First-principles data

r²SCAN+rVV10 predicts that the InGa<sub>3</sub>Sb<sub>4</sub>(100) surface (space group P-43m) (terminated by a half-occupied layer of Ga over 2 Sb, from the bulk band edges) has a CBM depth below vacuum of 4.30 eV. r²SCAN gives the (100) surface of K2(OH)Br (space group P21/m) (ending in O over 2 K, from the bulk band edges) a CBM depth below vacuum of 0.58 eV. HSE gives the barium antimonate(10-11) surface (space group P-31m) (terminated by 2 O over Sb, from the bulk band edges) a CBM depth below vacuum of 3.67 eV. r²SCAN gives the Sr<sub>2</sub>Cu<sub>2</sub>ZnO<sub>2</sub>S<sub>2</sub>(103) surface (space group I4/mmm) (terminated by Sr over Cu, from the bulk band edges) a CBM depth below vacuum of 1.56 eV. r²SCAN+rVV10 gives the (001) surface of C26H24MnN6O2S2 (space group P-1) (ending in half a plane of Mn over H, CN, N, C, C2H and HN, from the bulk band edges) a CBM depth below vacuum of 3.41 eV. r²SCAN gives the BaPbSi<sub>2</sub>O<sub>6</sub>(110) surface (space group Cmcm) (terminated by Pb over 2 O, from the bulk band edges) a CBM depth below vacuum of 1.58 eV. r²SCAN+rVV10 predicts that the HgZn<sub>2</sub>Se<sub>3</sub>(010) surface (space group Cc) (terminated by HgZnSe over Se, from the bulk band edges) has a CBM depth below vacuum of 4.97 eV. r²SCAN gives the silver vanadium phosphorus oxide(20-1) surface (space group C2/m) (terminated by Ag<sub>2</sub>O over 3 O, from the bulk band edges) a CBM depth below vacuum of 4.72 eV. r²SCAN+U predicts that the Sr<sub>3</sub>MnSn<sub>2</sub>O<sub>9</sub>(10-10) surface (space group P-3m1) (terminated by a half-occupied layer of O over SrMnO, from the bulk band edges) has a CBM depth below vacuum of 4.71 eV. HSE predicts that the CdZnSeS(10-10) surface (space group P3m1) (terminated by CdSe over ZnS, from the bulk band edges) has a CBM depth below vacuum of 4.07 eV. HSE predicts that the BiTa<sub>3</sub>O<sub>9</sub>(10-1) surface (space group P2<sub>1</sub>/m) (terminated by Bi over 2 O, from the bulk band edges) has a CBM depth below vacuum of 2.93 eV. r²SCAN+rVV10 predicts that the Sm(NH<sub>2</sub>SO<sub>3</sub>)<sub>3</sub>·H<sub>2</sub>O(010) surface (space group P-1) (terminated by H over N, from the bulk band edges) (remark: 4f levels left out) has a CBM depth below vacuum of 1.46 eV. HSE gives the (101) surface of BaCaV2O7 (space group Pnma) (ending in half a plane of O over O, VO, O, BaVO2, half a plane of O and O, from the bulk band edges) a CBM depth below vacuum of 4.39 eV. r²SCAN predicts that the kesterite-type copper magnesium tin selenide(110) surface (terminated by Se over CuSn, from the bulk band edges) has a CBM depth below vacuum of 4.98 eV. HSE predicts that the delafossite cuprous ferrite(01-12) surface (terminated by O over CuFe, from the bulk band edges) has a CBM depth below vacuum of 3.97 eV. r²SCAN+rVV10 predicts that the Bi<sub>6</sub>SnTe<sub>10</sub>(0001) surface (space group R-3m) (terminated by Te over Bi, Te, Bi, Te, Te, Bi, Te and Sn, from the bulk band edges) has a CBM depth below vacuum of 4.45 eV. r²SCAN+rVV10 predicts that the Sr<sub>4</sub>BiPO(100) surface (space group I4mm) (terminated by Sr<sub>4</sub>BiPO over Sr<sub>4</sub>BiPO, from the bulk band edges) has a CBM depth below vacuum of 2.09 eV. HSE gives the InGaAlSb<sub>3</sub>(010) surface (space group Imm2) (terminated by InGaAlSb<sub>3</sub> over InGaAlSb<sub>3</sub>, from the bulk band edges) a CBM depth below vacuum of 3.94 eV. r²SCAN+rVV10 gives the cadmium sulfide(11-20) surface (space group P6<sub>3</sub>mc) (terminated by CdS over CdS, from the bulk band edges) a CBM depth below vacuum of 4.79 eV. When CdS (wurtzite, P63mc) is measured, the electron affinity is 4.73 eV. r²SCAN gives the (010) surface of Ba4In6O13 (space group Iba2) (ending in InO over O, from the bulk band edges) a CBM depth below vacuum of 4.47 eV. HSE gives the Ba<sub>7</sub>CaIr<sub>2</sub>O<sub>12</sub>(10-11) surface (space group R32) (terminated by O over 2 Ba, from the bulk band edges) (remark: The ionisation energy lies outside the usual range, so it may be wrong) a CBM depth below vacuum of 1.02 eV. r²SCAN predicts that the (001) surface of AgCu2PSe4 (space group I-42m) (ending in half a plane of Cu over 2 Se, from the bulk band edges) has a CBM depth below vacuum of 4.28 eV. HSE gives the Ag<sub>2</sub>In<sub>2</sub>SeS<sub>3</sub>(20-1) surface (space group C2) (terminated by S over In, from the bulk band edges) a CBM depth below vacuum of 4.96 eV. r²SCAN+rVV10 predicts that the Ge<sub>4</sub>As<sub>2</sub>Te<sub>7</sub>(0001) surface (space group R-3m) (terminated by Te over As, from the bulk band edges) has a CBM depth below vacuum of 4.18 eV. r²SCAN predicts that the SrLa<sub>3</sub>MgAlO<sub>8</sub>(100) surface (space group Amm2) (terminated by a half-occupied layer of O over SrLaAlO<sub>2</sub>, from the bulk band edges) has a CBM depth below vacuum of 2.59 eV. HSE gives the (101) surface of MgGa2SnAs4 (space group I-42m) (ending in As over Ga, As and Mg, from the bulk band edges) a CBM depth below vacuum of 4.36 eV. HSE gives the barium tellurite(011) surface (space group P2<sub>1</sub>/m) (terminated by Te over O, from the bulk band edges) a CBM depth below vacuum of 2.01 eV. HSE predicts that the Mg<sub>2</sub>TeS(110) surface (space group I-42d) (terminated by Mg over TeS, from the bulk band edges) has a CBM depth below vacuum of 2.98 eV. r²SCAN+rVV10 predicts that the MgHg<sub>2</sub>Te<sub>3</sub>(110) surface (space group Cmc2<sub>1</sub>) (terminated by MgHgTe<sub>2</sub> over MgHgTe<sub>2</sub>, from the bulk band edges) has a CBM depth below vacuum of 4.62 eV. HSE gives the Zn<sub>3</sub>GaAlSe<sub>6</sub>(11-20) surface (space group R3) (terminated by GaAlSe<sub>3</sub> over Zn<sub>2</sub>Se<sub>3</sub>, from the bulk band edges) a CBM depth below vacuum of 4.18 eV. r²SCAN predicts that the Sr<sub>2</sub>AlSbO<sub>6</sub>(100) surface (space group Fm-3m) (terminated by AlSbO<sub>4</sub> over Sr<sub>2</sub>O<sub>2</sub>, from the bulk band edges) has a CBM depth below vacuum of 2.98 eV. HSE predicts that the palladium dioxide(100) surface (space group Pnnm) (terminated by O over Pd, from the bulk band edges) has a CBM depth below vacuum of 7.09 eV.